Simulation summary

BaAg3Au (I4mm) / r2SCAN meta-GGA / density of states at the Fermi level: 0.29 per eV per atom
AuPd4Sc5 (P4/mmm, #123) / r2SCAN meta-GGA / density of states at the Fermi level: 0.67 per eV per atom
body-centered cubic lead / r2SCAN meta-GGA / density of states at the Fermi level: 0.58 per eV per atom
Ag5TeSe2 (I4/mmm, #139) / r2SCAN+rVV10 / density of states at the Fermi level: 0.51 per eV per atom
Ga5Au3Sc2 (Cmc21, #36) / r2SCAN meta-GGA / density of states at the Fermi level: 0.25 per eV per atom
In2Ni9Sc (R-3m, #166) / r2SCAN meta-GGA / density of states at the Fermi level: 0.81 per eV per atom
PtGa (P63/mmc) / r2SCAN meta-GGA / density of states at the Fermi level: 0.23 per eV per atom
Ni3IrB2 (C2/m) / r2SCAN meta-GGA / density of states at the Fermi level: 0.40 per eV per atom
ScMgZr2 (P4mm) / r2SCAN meta-GGA / density of states at the Fermi level: 1.11 per eV per atom
PtCoTe4 (C2/m, #12) / r2SCAN+rVV10 / density of states at the Fermi level: 0.28 per eV per atom
RuCoFe2P2 (Pmc21, #26) / r2SCAN meta-GGA / density of states at the Fermi level: 0.54 per eV per atom
Rh7Pd (Fm-3m) / r2SCAN meta-GGA / density of states at the Fermi level: 1.48 per eV per atom